O at the asymmetric 35.4° grain boundary (1 -4 1)/(-11 -4 5) (Σ27) in bcc Mo, energetically lowest configuration sampled, 6.33 solute atoms per square nanometre
functional: DFT-r2SCAN
remark: not checked against measurements; the solute changed the boundary's structure
average segregation energy per solute atom, referenced to the solute's most stable site in bulk Mo (negative = bound): -2.86 eV